## HCOOH* → CHOH* + O* on Ru(10-15) with 2.4 nm⁻² of preadsorbed N,N'-dimethylacetamidinate, 1.69 nm² cell, Me-amd: N,N'-dimethylacetamidinate
rev-vdW-DF2 results
remark: this method missed its lab check on clean surfaces' barriers
reaction barrier measured from the adsorbed reactant: 0.60 eV
reverse activation barrier from the separately adsorbed products: 1.36 eV

## SiHCl3* → SiHCl2* + Cl* on Co/Si-terminated CoSi(100) with 4.3 preadsorbed PF3 per nm², 1.17 nm² surface supercell
optB88-vdW//rev-vdW-DF2 results
remark: the same calculation in rev-vdW-DF2 missed its lab check on clean surfaces' barriers; an adsorbed state may be short-lived; the saddle has no imaginary mode on a rigid slab; an earlier saddle may be higher
reaction barrier measured from the adsorbed reactant: 1.38 eV

## surface reaction SiBrN(CH3)2(ads) → SiN(CH3)2(ads) + Br(ads) on C49-TiSi2(021) with Si termination (lattice parameters a < c < b)
optB88-vdW//rev-vdW-DF2 results
remark: the same calculation in rev-vdW-DF2 missed its lab check
reaction barrier measured from the adsorbed reactant: 0.45 eV

## dissociation of adsorbed SiBrI3 into adsorbed SiI3 and Br on Mo/Si-terminated tetragonal MoSi2(110)
RPBE//rev-vdW-DF2 results
remark: the barrier may be too low, as DFT didn't follow the whole path
reaction barrier measured from the adsorbed reactant: 0.33 eV
ETS − E(gas-phase reactant): -1.12 eV